Computed values

* wurtzite AlN in P63mc, Ge-N pair (Ge_Al–N_i), most stable configuration of each charge state: HSE06 (remark: not checked against measurements) minimum principal component of the elastic dipole tensor, charge state -2, Fermi level at the valence band maximum (positive for expansion) 11.5 eV, intermediate principal value of the force dipole tensor (elastic dipole, positive for dilation of the crystal) in the -2 charge state, E_F at the valence band top 17.9 eV, P_max(q = -2, E_F = E_VBM), largest eigenvalue of the elastic dipole tensor (positive = expansion) 28.3 eV
* formation of [Ga(HS)(H2O)5]²⁺ from [Ga(H2O)6]³⁺ and HS⁻ in aqueous solution with release of H2O, ligand, in any protonation state: sulfide: ωB97M-V/SMD//B3LYP-D4 with 12 explicit outer waters (remark: this method missed its lab check; the method's mean absolute error on like measurements is 1.8 log units) decadic logarithm of the complexation constant at 25 °C 5.5, standard free energy of reaction (ΔG°_r, 25 °C) -31.2 kJ mol⁻¹
* amorphous Al2O3 with 7.2 OH per nm², MoF6 adsorbed on a full inhibitor layer of butylphosphonic acid (bound by BuPO3H2 + OH* → PC4H10O3* + H2O; 5.4 per nm²), less one molecule per cell,, 1.11 nm² cell: transition-state theory on optB88-vdW//r²SCAN+rVV10 (remark: not checked against measurements; one patch of a glass that a learned potential made; the reference layer relaxed to a lower form; the slab has a lower form; with estimated vibrations) activation energy of non-dissociative desorption at 400 °C (Arrhenius) 0.74 eV, log10[k_des,mol (s⁻¹)] at 250 °C 8.1, log10[k_des,mol (s⁻¹)] at 400 °C 9.8, log10[k_des,mol (s⁻¹)] at 550 °C 10.8
* bare monoclinic HfO2(001), surface Hf atom (bonded to 4 O and 2 H; 0.9 Å below the adsorbate-free surface's top heavy atom) beside reacted SiH4 (split into SiH3 (on Hf and O) and H (on Hf)), coverage 0.95 per nm²: PBEsol ΔSCF on r²SCAN+rVV10 geometries (remark: its lab check passed, but had no case like this; the surface is metastable, as it has a lower form; other products may be lower; less sure for a transition metal in a compound) E_B(Hf 4f7/2) − E_B(substrate Hf 4f7/2) -0.10 eV
* solid Cu2(C10H17N2)2 (C10H17N2 has SMILES CC1(C)CC2CC(C)(C)[N-]C2=N1), Pbca molecular crystal, 4 f.u. per primitive cell: rev-vdW-DF2 (remark: this method missed its lab check on differences between like compounds; melting and decomposition are ignored; this method overstates metal-organics' vapor pressures, on average over tenfold; this functional's sublimation energies depend on the pseudopotentials) log₁₀[p_vap(25 °C)/Pa] -9.0, log₁₀[p_vap(200 °C)/Pa] 0.6, log₁₀[p_vap(250 °C)/Pa] 2.1, log₁₀[p_vap(300 °C)/Pa] 3.4, T_sub at a vapor pressure of 1 Torr 524 K
* bixbyite In2O3 in Ia-3, Al-on-In substitution (Al_In), 1 × 10²⁰ cm⁻³ neutral defects on S6 indium sites: HSE06 (partly with r²SCAN force constants) + T-matrix and Boltzmann transport (remark: the same calculation in r2SCAN missed its lab check) average phonon-defect scattering rate at 0.5 THz 0.012 ns⁻¹, average phonon-defect scattering rate at 1 THz 0.19 ns⁻¹, average phonon-defect scattering rate at 1.5 THz 0.99 ns⁻¹, average phonon-defect scattering rate at 2 THz 3.2 ns⁻¹, average phonon-defect scattering rate at 3 THz 26 ns⁻¹, average phonon-defect scattering rate at 4 THz 32 ns⁻¹
* gaseous TiClBr⁺, cation of: bromochlorotitanium: ωB97M-V//ωB97X-D3(BJ) ground-state multiplicity 2
* zincblende ZnTe, Ru-on-Zn substitution (Ru_Zn): DD-RSH-CAM (remark: a charge may not be stable) q_max (stable charge states) 2 e